Simulation summary

Formula; Symmetry; Case; Method; Remark; Result
initially bare CoSi2(111), ending in a Si-Co-Si trilayer, after adsorbing 8.2 F per nm²; -; removal of one surface atom as SiF4(g), 1.10 nm² cell; rev-vdW-DF2//r2SCAN+rVV10; "not checked against measurements; an upper bound"; energy required for removal at the least strongly held site found, any ligands being taken from the surface 2.30 eV
Al adatom on a free-standing 1H-WS2 monolayer with a nearest-neighbour S divacancy in the top layer; -; at the energy maximum along the penetration reaction coordinate; r2SCAN+rVV10; -; "height above the mid-plane of the sheet -0.05 Å; Bader charge of Al 1.89 e; Hirshfeld moment on Al 0.03 μB; spin moment of the whole cell (N↑ − N↓) 1 μB; shortest Al–S distance d_min 2.24 Å; shortest Al–W distance d_min 2.40 Å"
sandwich of non-crystalline HfO2 between TiN(001) slabs (oxygen content raised by 5.2 atoms per nm²); -; "added C atom (bonded to 1 N at 1.37 Å and 5 Ti at 2.08 to 2.24 Å; in the electrode's outer plane) at C on O's site (in the electrode's outer plane) in a stack"; LAK ΔSCF on r2SCAN geometries; "atoms' shifts narrowly missed their lab check; one small model of the interface; the stack has a lower, rebuilt form; includes a wider rearrangement of the stack; atoms move off their sites; the oxide's binding energies are probably too high"; C 1s CEBE (zero at EF, scale calibrated to one measured line) 283.34 eV
ionization equilibrium [ZnCl3(H2O)]⁻ ⇌ H⁺ + [ZnCl3(OH)]²⁻ in water; -; -; LC-ωPBE-D3(BJ)/SMD//B3LYP-D4 with no outer waters and a literature proton hydration energy; "the same calculation in ωB97M-V/SMD missed its lab check; the method's mean absolute error on like measurements is 4.1 log units"; acid dissociation exponent at 25 °C 13.9
InGaZnO4 (amorphous); -; "O atom (of a hydroxyl; neighbours Ga at 1.92 Å (which has 4 O), In at 2.21 Å (6 O), Zn at 2.29 Å (5 O); H at 0.982 Å; 0.98 Å from the defect) at interstitial H (charge +1; as a hydroxyl; nearest metals Zn at 2.2 Å, Ga at 2.3 Å, In at 2.4 Å, In at 2.6 Å and Zn at 2.7 Å), spectral broadening 1 eV, measured ZnO peak used as the energy calibration standard"; r2SCAN with half a core hole; "such values missed their lab check; a learned potential made the glass"; "oxygen K-edge photoabsorption onset (defined by σ reaching 0.25 Mb) 534.05 eV; intensity-weighted mean energy of the O K-edge absorption (528–548 eV) 540.09 eV; photon energy of the 1st of 2 absorption maxima at the oxygen K edge 536.6 eV; O K-edge absorption peak energy (2nd of 2 peaks) 540.2 eV"
Cl-covered Si(001)-2×1; -; "reaction SiH4(g) + Cl* → SiH3* + HCl(g) (exchange with a surface group; the two bonds swap partners) at a surface Ge atom next to Si, 2.36 nm² cell"; r2SCAN+rVV10; "not checked against measurements; other bonds change too"; "ΔE_rxn from the separated reactants to the separated products 0.23 eV; product-complex energy relative to the separated reactants (products adsorbed, not yet desorbed) 0.33 eV"
the gas-phase reaction InBr3 + H2S → InBr2(SH) + HBr; -; -; CCSD(T)//PBE0-D3(BJ); "not checked against measurements; the saddle lies below the separated products; the barrier from the reactants' complex may be much higher"; one-step activation enthalpy at 298 K relative to the separated reactants 17.7 kJ mol⁻¹
Ti-doped m-HfO2 (P21/c), 9.38 cat% Ti; -; fully relaxed, single Hf29Ti3O64 SQS; PBEsol; not checked against measurements; relative energy with respect to the ferroelectric Pca2_1 phase -66.1 meV per formula unit
Nb_3 cluster on monolayer WSe2; -; lowest-energy 2D structure, lying flat; r2SCAN+rVV10; -; "minimum Nb-Nb interatomic distance in the cluster 2.46 Å; nearest-neighbor distance to a surface Se atom 2.53 Å; total Bader charge of the cluster 1.62 e; net Hirshfeld spin moment of the cluster 0.9 μB; adhesion energy relative to the free cluster frozen in its supported geometry (positive = bound) 3.37 eV"
I41/amd TiO2 (anatase) as a freestanding (110) slab 6 cation layers thick; -; no adsorbates; HSE06 on r2SCAN+rVV10 geometries; "not checked against measurements; these methods wrongly put other TiO2 phases below rutile"; "total energy minus that of the bulk rutile (P42/mnm) phase 528.1 meV per cation; bulk energy of the corresponding polymorph with respect to rutile (P42/mnm) -91.7 meV per cation"
gas-phase ion-pair formation e⁻ + Ta(vinyl)Cl4 → Ta(vinyl)Cl3⁺ + Cl⁻ + e⁻; -; -; ωB97M-V//ωB97X-D3(BJ); not checked against measurements; thermodynamic threshold energy at 0 K 6.98 eV
rearranged OH-bearing amorphous Ta2O5 surface at an adsorbed HF coverage of 6.3 nm⁻²; -; periodic surface cell, 1.27 nm² in area; r2SCAN+rVV10; "a rebuilt layer, which a real surface needn't reach; one patch of a glass that a learned potential made"; "mean atoms-in-molecules (AIM) charge by Bader partitioning for added F with Ta coordination number 1 -0.71 e; d(F-Ta), mean for added F bonded to 1 Ta 1.941 Å"
wurtzite GaN containing 8.33 at.% indium relative to total cations; -; (0001) film, εxx = εyy = -3%, single SQS cell (Ga44In4N48); r2SCAN; not checked against measurements; c-axis longitudinal acoustic velocity with piezoelectric stiffening 8.27 km s⁻¹
gas-phase reaction BMe2(iBu) → BMe2 + iBu; -; -; a collision-limit estimate on r2SCAN-D4//PBE0-D3(BJ); not checked against measurements; "upper limit of log10 k∞ (k∞ in s⁻¹) at 200 °C -22.2; upper limit of log10 k∞ (k∞ in s⁻¹) at 300 °C -14.8; upper limit of log10 k∞ (k∞ in s⁻¹) at 400 °C -9.6"
isolated slab with 6 metal-atom layers built from bulk P42/nmc HfO2 in the (101) orientation; -; indexed on a 3.6 × 3.6 × 5.2 Å cell, bare, doped with 1 Al for Hf and 1 interstitial H per 45 Å² cell, dopants in the second cation layer; r2SCAN+rVV10; "not checked against measurements; the doped film is only metastable; the k-mesh can miss a band edge"; "depth of the valence band maximum below the vacuum level of the face near the dopants 6.94 eV; ionisation potential of the surface furthest from the dopants 7.16 eV; EA (surface nearest the dopants) 2.38 eV; far-side electron affinity 2.60 eV; calculated bandgap energy (counting any surface states) 4.56 eV"
Au; Fm-3m; Ru on Au's site next to a vacancy of Au, in the lowest form on its migration path; r2SCAN; -; "solute local moment 1.9 μB; defect-induced change in total magnetic moment 2.1 μB"
amorphous oxide with a metal composition of In:Ga:Zn = 1:1:2; -; "O atom (bonded to 1 In, 1 Ga and 1 Zn; 2.62 Å from the defect) at interstitial H (charge -1; as a hydroxyl; nearest metals In at 2.5 Å, In at 2.6 Å, In at 2.8 Å, Zn at 2.8 Å and Ga at 3.0 Å)"; r2SCAN; "such values missed their lab check; a learned potential made the glass; metals trap two of the electrons, and in HSE06 such forms are almost never as stable as charge +1; includes a lasting rearrangement of the glass"; "¹⁷O quadrupole coupling constant (C_Q) 5.74 MHz; EFG tensor asymmetry 0.23"
an adatom of Cr on free-standing monolayer h-BN; -; -; r2SCAN+rVV10 with spin–orbit coupling; such values missed their lab check; "(+1/0) CTL above the VBM 1.09 eV; ε(+1/0) − E_vac -4.95 eV"
clean (110) facet of Mo; -; "(diisopropylamino)silane adsorbed on a full inhibitor layer of (dimethylamino)trimethylsilane (bound by SiMe3(NMe2) → SiC5H14N* + ½ H2; 2.0 per nm²), 1.54 nm² of surface per supercell"; r2SCAN+rVV10; "not checked against measurements; its electronic state is in doubt"; E_ads of the molecule (negative = bound) -0.41 eV
Pca2₁ HfO2 with 6.25% Gd on cation sites, compensated by vacancies on 1.56% of O sites; -; (111) film, εxx = εyy = -2%, single SQS cell (Hf30Gd2O63); r2SCAN+rVV10; -; "⟨Z*⟩ of Gd 4.04 e; ⟨Z*⟩ of Hf 5.17 e; ⟨Z*⟩ of O -2.59 e"
α-cristobalite SiO2(101) surface with 4.9 single silanol groups per nm²; -; "Al atom (in AlCl3; bonded to 3 Cl, and to O of the surface; one of 2 alike) of reacted Al2Cl6 (split into 2 × AlCl3 (on O)), areal coverage of 0.61 per square nanometer"; r2SCAN on r2SCAN+rVV10 geometries; other products may be lower; "Bader atomic charge q(Al) in the electronic ground state 2.41 e; final-state partial charge on Al from Bader analysis, including the charge of the core hole 2.64 e; Bader electron gain ΔN of the adsorbate in response to core ionization (overestimates the transferred charge) 0.12; range of initial-state Al 2p3/2 core-level shifts among like atoms (max − min) 0.07 eV"
monoclinic HfO2; P21/c; interstitial N next to interstitial N, charge -1, Ci symmetry; RPBE at r2SCAN's lattice; -; bond length r(N–N) in the defect center 1.167 Å
the gas-phase reaction SiCl(CH3)3 + Si(OOH)(OSiH3)3 → Si(CH3)3(OOSi(OSiH3)3) + HCl; -; "second reactant: a molecular model of a hydroperoxide; surface modeled: silica"; ωB97M-V//ωB97X-D3(BJ); not checked against measurements; "ΔH_rxn at 298 K -6.4 kJ mol⁻¹; molar Gibbs energy change on reaction at 100 °C and a pressure of 1 bar 9.6 kJ mol⁻¹; molar Gibbs energy change on reaction at 200 °C and a pressure of 1 bar 14.5 kJ mol⁻¹; molar Gibbs energy change on reaction at 300 °C and a pressure of 1 bar 19.5 kJ mol⁻¹; molar Gibbs energy change on reaction at 400 °C and a pressure of 1 bar 24.5 kJ mol⁻¹"
dissociative attachment process e + MoF2Cl3 → Cl + MoF2Cl2⁻ in the gas phase; -; -; B2GP-PLYP-D3(BJ)//ωB97X-D3(BJ); not checked against measurements; thermodynamic threshold energy at 0 K -0.16 eV